Computed values

* Mn2AsP2 (P63/mmc), +2.25% biaxial strain in the (11-20) plane: optB88-vdW average DOS within approximately ±0.2 eV of the Fermi level 0.730 states/eV per atom
* Fe2Co2Ni (I4mm): EAM (force field) C44 121.3 GPa
* rock salt CdTe (Fm-3m): PBE average DOS within approximately ±0.2 eV of the Fermi level 0.440 states/eV per atom, ⟨v<sub>F</sub>⟩ 5.461 10⁵ m/s
* Pt10GaAlP2 (Pmmm), +3% uniaxial strain along [100]: PBEsol calculated band gap E<sub>g</sub> 0.00 eV